DFT results

Crystal & Symmetry & System & expt. & Theory & Remark & Result \\
\hline
orthorhombic TiSe$_{5}$ (titanium selenide) & Cmcm, no. 63 & - & - & PET-MAD-S 1.6+D3(BJ) (machine-learned potential) & - & shear modulus (Hill average) 13.75 GPa; Young's modulus (Hill average) 35.38 GPa; Poisson's ratio (Hill average) 0.286 \\
monoclinic intermetallic Fe$_{2}$Pd$_{5}$Ni$_{3}$ & C2/m, no. 12 & - & - & EAM (force field) & - & shear modulus (Hill average) 45.64 GPa; Young's modulus (Hill average) 125.5 GPa; Poisson's ratio (Hill average) 0.375; longitudinal speed of sound in a polycrystal 4.705 km/s; transverse speed of sound in a polycrystal 2.105 km/s; elastic Debye temperature 299.0 K \\
Na2HfTaO6 & P4/mmm & - & - & MACE-MPA-0 (machine-learned potential) & - & shear modulus (Hill average) 72.66 GPa; Young's modulus (Hill average) 188.8 GPa; elastic constant C11 245.3 GPa; elastic constant C12 150.1 GPa; elastic constant C13 73.81 GPa; elastic constant C33 325.3 GPa \\
tetragonal Cs$_{2}$NiF$_{4}$ (cesium nickel fluoride) & I4/mmm, no. 139 & - & - & HSEsol & - & shear modulus (Hill average) 17.74 GPa; Young's modulus (Hill average) 45.92 GPa; highest zone-centre vibration of the computed cell 446.4 cm⁻¹; largest spin moment on one atom 1.772 μB; Poisson's ratio (Hill average) 0.294; longitudinal speed of sound in a polycrystal 3.384 km/s \\
tetragonal intermetallic CuAl$_{8}$ & I4/mmm, no. 139 & - & - & EAM (force field) & - & shear modulus (Hill average) 33.55 GPa; Young's modulus (Hill average) 89.41 GPa; elastic constant C11 136.1 GPa; elastic constant C12 58.56 GPa; elastic constant C13 71.55 GPa; elastic constant C33 125.6 GPa \\
monoclinic intermetallic Ni$_{2}$Ag$_{2}$Cu$_{3}$Al$_{3}$ & Cm, no. 8 & - & - & PET-OMat-S (machine-learned potential) & - & shear modulus (Hill average) 28.21 GPa; Young's modulus (Hill average) 78.14 GPa; Poisson's ratio (Hill average) 0.385; longitudinal speed of sound in a polycrystal 4.616 km/s; transverse speed of sound in a polycrystal 1.996 km/s; elastic Debye temperature 277.4 K \\
orthorhombic YInHf$_{2}$O$_{7}$ (yttrium indium hafnium oxide) & Imma, no. 74 & - & - & PBEsol & - & shear modulus (Hill average) 82.28 GPa; Young's modulus (Hill average) 212.9 GPa; Poisson's ratio (Hill average) 0.294; longitudinal speed of sound in a polycrystal 5.925 km/s; transverse speed of sound in a polycrystal 3.202 km/s \\
Sr2UMnO6 & Fm-3m & - & - & SevenNet-l3i5 (machine-learned potential) & - & shear modulus (Hill average) 40.36 GPa; Young's modulus (Hill average) 106.8 GPa; elastic constant C11 152.6 GPa; elastic constant C12 74.77 GPa; elastic constant C44 41.36 GPa; Poisson's ratio (Hill average) 0.323 \\
tetragonal intermetallic HfCo$_{8}$ & I4/mmm, no. 139 & - & - & MACE-MPA-0 (machine-learned potential) & - & shear modulus (Hill average) 83.25 GPa; Young's modulus (Hill average) 215.8 GPa; elastic constant C11 309.1 GPa; elastic constant C12 94.64 GPa; elastic constant C13 132.7 GPa; elastic constant C33 247.9 GPa \\
triclinic NbZrW$_{2}$C$_{4}$ (niobium zirconium tungsten carbide) & P$\bar{1}$, no. 2 & - & - & MACE-MPA-0 (machine-learned potential) & - & shear modulus (Hill average) 162.9 GPa; Young's modulus (Hill average) 423.3 GPa; highest zone-centre vibration of the computed cell 665.1 cm⁻¹; energy relative to the P2/m order 29.39 meV/atom; Poisson's ratio (Hill average) 0.299; longitudinal speed of sound in a polycrystal 7.163 km/s \\
hexagonal C1 Lu2 N2 O2 & P6$_{3}$/mmc, no. 194 & - & - & MACE-MPA-0 (machine-learned potential) & doubtful: the cell is unstable against strain in DFT & shear modulus (Hill average) 52.72 GPa; Young's modulus (Hill average) 141.4 GPa; elastic constant C11 208.7 GPa; elastic constant C12 115.2 GPa; elastic constant C13 92.69 GPa; elastic constant C33 328.7 GPa \\
Ti5Pt4Au & P4/mmm & - & - & PET-OMat-S (machine-learned potential) & - & shear modulus (Hill average) 75.39 GPa; Young's modulus (Hill average) 197.3 GPa; elastic constant C11 267.6 GPa; elastic constant C12 106.6 GPa; elastic constant C13 128.8 GPa; elastic constant C33 289.3 GPa \\
monoclinic intermetallic LaY$_{2}$Co$_{4}$Sn$_{2}$ & C2/m, no. 12 & - & - & SevenNet-l3i5 (machine-learned potential) & - & shear modulus (Hill average) 28.37 GPa; Young's modulus (Hill average) 76.49 GPa; Poisson's ratio (Hill average) 0.348; longitudinal speed of sound in a polycrystal 4.082 km/s; transverse speed of sound in a polycrystal 1.971 km/s; elastic Debye temperature 243.2 K \\
trigonal I1 Na1 O6 Pt1 & P312, no. 149 & - & - & MACE-MPA-0 (machine-learned potential) & - & shear modulus (Hill average) 27.78 GPa; Young's modulus (Hill average) 69.16 GPa; elastic constant C11 162.5 GPa; elastic constant C12 60.57 GPa; elastic constant C13 18.11 GPa; elastic constant C33 30.88 GPa \\
monoclinic Ge1 Hf1 Si1 Zr1 & P2$_{1}$/m, no. 11 & - & - & PET-OMat-S (machine-learned potential) & - & shear modulus (Hill average) 71.86 GPa; Young's modulus (Hill average) 182.1 GPa; Poisson's ratio (Hill average) 0.267; longitudinal speed of sound in a polycrystal 5.154 km/s; transverse speed of sound in a polycrystal 2.906 km/s; elastic Debye temperature 366.8 K \\
monoclinic Cs$_{2}$Te$_{5}$ (cesium telluride) & C2/m, no. 12 & - & - & r2SCAN & - & shear modulus (Hill average) 7.35 GPa; Young's modulus (Hill average) 18.70 GPa; Poisson's ratio (Hill average) 0.272; longitudinal speed of sound in a polycrystal 2.188 km/s; transverse speed of sound in a polycrystal 1.224 km/s \\
orthorhombic intermetallic Ni$_{3}$Mn$_{3}$Ga$_{2}$ & Pmmm, no. 47 & - & - & MACE-MPA-0 (machine-learned potential) & not the ground state; doubtful: it relaxed to a cell whose proportions differ from the given one's by over 8% & shear modulus (Hill average) 62.99 GPa; Young's modulus (Hill average) 162.4 GPa; Poisson's ratio (Hill average) 0.289; longitudinal speed of sound in a polycrystal 5.191 km/s; transverse speed of sound in a polycrystal 2.827 km/s; elastic Debye temperature 402.9 K \\
VCo3 & I4/mmm & - & - & MACE-MPA-0 (machine-learned potential) & - & shear modulus (Hill average) 105.8 GPa; Young's modulus (Hill average) 273.8 GPa; elastic constant C11 319.1 GPa; elastic constant C12 177.1 GPa; elastic constant C13 171.8 GPa; elastic constant C33 311.1 GPa \\
monoclinic Sc$_{5}$In$_{2}$N$_{7}$ (scandium indium nitride) & C2/m, no. 12 & ordered C2/m structure with 38% unlike-atom pairs & - & PET-OMAD-S (machine-learned potential) & - & shear modulus (Hill average) 122.2 GPa; Young's modulus (Hill average) 302.3 GPa; Poisson's ratio (Hill average) 0.237; longitudinal speed of sound in a polycrystal 7.898 km/s; transverse speed of sound in a polycrystal 4.638 km/s; elastic Debye temperature 677.5 K \\
tetragonal Ge1 Mg2 Te4 & I$\bar{4}$2m, no. 121 & cell parameters taken from Mg$_{2}$SiTe$_{4}$ & - & SevenNet-l3i5+D3(BJ) (machine-learned potential) & - & shear modulus (Hill average) 7.31 GPa; Young's modulus (Hill average) 20.04 GPa; elastic constant C11 34.99 GPa; elastic constant C12 16.75 GPa; elastic constant C13 29.95 GPa; elastic constant C33 39.53 GPa \\
hexagonal intermetallic Zr$_{3}$Ir$_{2}$PdAl$_{3}$ & P$\bar{6}$2m, no. 189 & - & - & PET-OMat-S (machine-learned potential) & - & shear modulus (Hill average) 50.40 GPa; Young's modulus (Hill average) 135.6 GPa; elastic constant C11 220.7 GPa; elastic constant C12 95.47 GPa; elastic constant C13 136.2 GPa; elastic constant C33 151.4 GPa \\
K2Li2HfSe4 & C2/m & - & - & PBEsol & - & shear modulus (Hill average) 21.18 GPa; Young's modulus (Hill average) 52.57 GPa; Poisson's ratio (Hill average) 0.241; longitudinal speed of sound in a polycrystal 3.673 km/s; transverse speed of sound in a polycrystal 2.145 km/s \\
tetragonal intermetallic TaPd$_{6}$Al & P4/mmm, no. 123 & - & - & PET-OMat-S (machine-learned potential) & - & shear modulus (Hill average) 80.84 GPa; Young's modulus (Hill average) 209.4 GPa; elastic constant C11 260.2 GPa; elastic constant C12 125.5 GPa; elastic constant C13 131.3 GPa; elastic constant C33 239.4 GPa \\
triclinic C$_{6}$H$_{4}$ClBi$_{3}$ & P$\bar{1}$, no. 2 & - & - & PET-MAD-S 1.6+D3(BJ) (machine-learned potential) & - & shear modulus (Hill average) 5.32 GPa; Young's modulus (Hill average) 14.02 GPa; Poisson's ratio (Hill average) 0.319 \\
trigonal intermetallic TiTa$_{2}$W$_{6}$ & P$\bar{3}$1m, no. 162 & - & - & SevenNet-0 (machine-learned potential) & - & shear modulus (Hill average) 47.88 GPa; Young's modulus (Hill average) 135.7 GPa; elastic constant C11 330.9 GPa; elastic constant C12 240.6 GPa; elastic constant C13 225.6 GPa; elastic constant C33 409.8 GPa \\
triclinic Rb$_{2}$PbHfSe$_{4}$ (rubidium lead hafnium selenide) & P1, no. 1 & - & - & PET-MAD-S 1.6 (machine-learned potential) & - & shear modulus (Hill average) 21.64 GPa; Young's modulus (Hill average) 54.39 GPa; highest zone-centre vibration of the computed cell 208.7 cm⁻¹; energy relative to the P2/m order -9.538 meV/atom; Poisson's ratio (Hill average) 0.257; longitudinal speed of sound in a polycrystal 3.330 km/s \\
MgLaPtIn3 & Pmma & - & - & MACE-MPA-0 (machine-learned potential) & - & shear modulus (Hill average) 27.66 GPa; Young's modulus (Hill average) 72.91 GPa; Poisson's ratio (Hill average) 0.318; longitudinal speed of sound in a polycrystal 3.556 km/s; transverse speed of sound in a polycrystal 1.838 km/s; elastic Debye temperature 213.1 K \\
monoclinic C$_{6}$HI$_{2}$N$_{3}$O$_{6}$ & C2, no. 5 & - & - & rVV10 & - & shear modulus (Hill average) 8.24 GPa; Young's modulus (Hill average) 21.38 GPa; Poisson's ratio (Hill average) 0.298 \\
Pd10CdGaAs2 & Pmmm & - & - & PET-OMAD-S (machine-learned potential) & - & shear modulus (Hill average) 58.90 GPa; Young's modulus (Hill average) 157.8 GPa; Poisson's ratio (Hill average) 0.340; longitudinal speed of sound in a polycrystal 4.761 km/s; transverse speed of sound in a polycrystal 2.346 km/s; elastic Debye temperature 314.7 K \\
Cd2Zn3S3Se2 & R3m & - & - & SevenNet-l3i5 (machine-learned potential) & - & shear modulus (Hill average) 18.29 GPa; Young's modulus (Hill average) 49.56 GPa; elastic constant C11 81.09 GPa; elastic constant C12 45.73 GPa; elastic constant C13 38.90 GPa; elastic constant C33 102.5 GPa \\
SrMgPd2Cd & I-4m2 & - & - & PET-MAD-S 1.6 (machine-learned potential) & - & shear modulus (Hill average) 21.54 GPa; Young's modulus (Hill average) 58.23 GPa; elastic constant C11 81.72 GPa; elastic constant C12 47.67 GPa; elastic constant C13 57.17 GPa; elastic constant C33 114.1 GPa \\
orthorhombic niobium monoboride & Pnma, no. 62 & - & NbB (Cmcm): Debye temperature 566 K (calorimetric, traces of Nb3B2, low-temperature specific heat) & PET-OMat-S (machine-learned potential) & - & shear modulus (Hill average) 189.3 GPa; Young's modulus (Hill average) 457.6 GPa; Poisson's ratio (Hill average) 0.209; longitudinal speed of sound in a polycrystal 8.315 km/s; transverse speed of sound in a polycrystal 5.045 km/s; elastic Debye temperature 733.6 K \\